Calculated properties

crystal, space group, theory, enthalpy of mixing ΔH_mix from the Imm2 end members In₅P₂Sb₃ and Ga₅P₂Sb₃ [meV atom⁻¹]
ordered In₀.₄Ga₀.₆P₀.₄Sb₀.₆, #44, DFT (PBEsol), -6.216